{"compound": "CuNi8Rh15O32", "space_group": "#8", "method": "r²SCAN+U", "K_0 [GPa]": 192}
{"compound": "Ti4AlCO2", "space_group": "#194", "method": "DFT (r2SCAN)", "K_0 [GPa]": 193}
{"compound": "α-TiCu4", "method": "DFT (r2SCAN)", "K_0 [GPa]": 160}
{"compound": "SrSeO4", "space_group": "#88", "method": "DFT (r2SCAN)", "K_0 [GPa]": 77}
{"compound": "In2Sn3S7", "space_group": "P21/m", "method": "DFT (r2SCAN)", "K_0 [GPa]": 39}
{"compound": "Ca2Ga2Se5", "space_group": "#164", "method": "r²SCAN+rVV10", "K_0 [GPa]": 37}
{"compound": "BaPd3Cu2", "space_group": "#191", "method": "DFT (r2SCAN)", "K_0 [GPa]": 105}
{"compound": "Ba9Ca17PdO27", "space_group": "#156", "method": "DFT-PBEsol", "K_0 [GPa]": 98}
{"compound": "LaMnSi", "space_group": "#129", "method": "DFT (r2SCAN)", "K_0 [GPa]": 61}
{"compound": "Mn3Fe2Si3", "space_group": "#193", "method": "DFT (r2SCAN)", "K_0 [GPa]": 161}
{"compound": "KI", "space_group": "#225", "method": "DFT (r2SCAN)", "K_0 [GPa]": 12, "expt.": "bulk modulus = 12.15 GPa (rock salt, single crystal, 298 K, adiabatic, ultrasonic pulse)"}
{"compound": "CaIn5O8", "space_group": "#166", "method": "DFT (r2SCAN)", "K_0 [GPa]": 144}
{"compound": "Mg2GeSiN4", "space_group": "Pc", "method": "DFT (r2SCAN)", "K_0 [GPa]": 174}
{"compound": "MgZn4O5", "space_group": "#156", "method": "r²SCAN+rVV10", "K_0 [GPa]": 148}
{"compound": "MgPt5As", "space_group": "#123", "method": "DFT (r2SCAN)", "K_0 [GPa]": 202}
{"compound": "ZnAlAsSe", "space_group": "#25", "method": "DFT (r2SCAN)", "K_0 [GPa]": 68}
{"compound": "Co7Si16As", "space_group": "Fm-3m", "method": "DFT (r2SCAN)", "K_0 [GPa]": 173}
{"compound": "Li8Pb3", "space_group": "#166", "method": "DFT (r2SCAN)", "K_0 [GPa]": 27}
{"compound": "pseudobrookite Sc2TiO5", "method": "DFT (r2SCAN)", "K_0 [GPa]": 176}
{"compound": "TbTaO4", "space_group": "#15", "method": "DFT (r2SCAN)", "K_0 [GPa]": 166}
{"compound": "chalcopyrite MgSiP2", "space_group": "I-42d", "method": "r²SCAN+rVV10", "K_0 [GPa]": 80}
{"compound": "Cu2HgSiTe2Se2", "space_group": "#1", "method": "DFT (r2SCAN)", "K_0 [GPa]": 58}
{"compound": "layered LiMoO2", "space_group": "#166", "method": "r²SCAN+rVV10", "K_0 [GPa]": 186}
{"compound": "Zr3RuO", "space_group": "#63", "method": "DFT (LDA)", "K_0 [GPa]": 184}